Computed values

GGA-PBE predicts that RuNiGeSi (P2$_{1}$) has a lowest zone-centre optic mode frequency (negative when imaginary) of 105.2 cm-1.
GGA-PBE predicts that a neutral missing N atom (site 3 of 4) in alpha-trisilicon tetranitride (P31c) (periodic cell with 28 atoms) (remark: doubtful) has a cell spin magnetic moment of 0.499 μ_B and a largest on-site spin moment of 0.091 μ_B.
PBE+D3(BJ) gives CdCl$_{2}$ (cadmium dichloride) (R$\bar{3}$m) a m$_{e}$* of 0.38 m₀.
GGA-PBEsol predicts that a (001)-oriented surface of FeSb$_{2}$ (iron diantimonide) (Pnnm) (4.7 Å thick film) has a net magnetic moment μ of 0.54 μB per atom.
DFT-LDA gives the (11-20) surface of Al5P4As (R3m) (3.9 Å film) an ionization energy of 6.31 eV.
r²SCAN gives a sheet of CdBr2 a lattice parameter along the a axis of 4.012 Å, a mean nearest-neighbour distance of 2.794 Å, a separation of the outermost nuclei along the surface normal of 3.124 Å and an average distance from Cd to its 6 nearest neighbors of 2.794 Å.
In experiments on VSi2 (P6422), the formation enthalpy is -30 kcal/mol (298 K). GGA-PBEsol gives C40 VSi2 (P6422) (remark: doubtful: it includes the strain energy of another functional's geometry) a heat of formation of -0.60 eV atom⁻¹.
GGA-PBEsol predicts that Ti$_{2}$Ni$_{2}$In (100) (P4$_{2}$/mnm) (13.7 Å thick film) has a N(E) within ~0.2 eV of E$_{F}$ of 0.922 states/eV per atom.
GGA-PBEsol predicts that a two-dimensional crystal of AlTaTe$_{4}$ has a lattice parameter along the a axis of 3.593 Å, a lattice parameter b of 6.894 Å, a mean nearest-neighbour distance of 2.759 Å, a separation of the outermost nuclei along the surface normal of 3.483 Å and an average distance from Ta to its 6 nearest neighbors of 2.780 Å.
GGA-PBE predicts that a neutral missing O atom (next to 2 Hf) in ordered PbHf$_{0.5}$Ti$_{0.5}$O$_{3}$ (Pm) (periodic cell with 30 atoms) has an average outward displacement of the defect's nearest neighbors of 0.046 Å and a maximum atomic displacement in the host lattice of 0.138 Å.
When the (001) surface of Cu (Fm-3m) is measured, the work function is 4.6 eV (single crystal, (001) face). GGA-PBE predicts that fcc copper (001) (5.3 Å thick film) has a work function φ of 4.65 eV.
SevenNet-l3i5 (machine-learned potential) predicts that Ga$_{2}$Ge$_{2}$O$_{7}$ (C2/c) has a lowest zone-centre optic mode frequency (negative when imaginary) of 83.07 cm-1.